Calculated properties

non-crystalline Al₂₂.₃Si₉.₂Ca₈.₄O₆₀.₂ by r2SCAN+rVV10 (remark: a learned potential made the glass) → constant-volume specific heat (harmonic approximation, 100 K) 0.263 J/(g K), constant-volume specific heat (harmonic approximation, 150 K) 0.425 J/(g K), constant-volume specific heat (harmonic approximation, 200 K) 0.560 J/(g K), constant-volume specific heat (harmonic approximation, 250 K) 0.670 J/(g K), constant-volume specific heat (harmonic approximation, 300 K) 0.758 J/(g K), constant-volume specific heat (harmonic approximation, 400 K) 0.882 J/(g K)
amorphous iron-cobalt-hafnium-boron (62 at.% Fe, 7 at.% Co, 7 at.% Hf and 24 at.% B) by DFT-r2SCAN (remark: a learned potential made the glass) → constant-volume specific heat (harmonic approximation, 500 K) 0.432 J/(g K), constant-volume specific heat (harmonic approximation, 600 K) 0.440 J/(g K)
non-crystalline SiB:H (38 at.% Si, 37 at.% B and 25 at.% H, 2.259 g/cc) by r2SCAN+rVV10 (remark: a learned potential made the glass) → constant-volume specific heat (harmonic approximation, 100 K) 0.275 J/(g K), constant-volume specific heat (harmonic approximation, 150 K) 0.453 J/(g K), constant-volume specific heat (harmonic approximation, 200 K) 0.621 J/(g K), constant-volume specific heat (harmonic approximation, 250 K) 0.772 J/(g K), constant-volume specific heat (harmonic approximation, 300 K) 0.900 J/(g K), constant-volume specific heat (harmonic approximation, 400 K) 1.09 J/(g K)
non-crystalline gallium-tellurium-selenium (17 at.% Ga, 28 at.% Te and 55 at.% Se) by r2SCAN+rVV10 (remark: a learned potential made the glass) → constant-volume specific heat (harmonic approximation, 500 K) 0.270 J/(g K), constant-volume specific heat (harmonic approximation, 600 K) 0.271 J/(g K)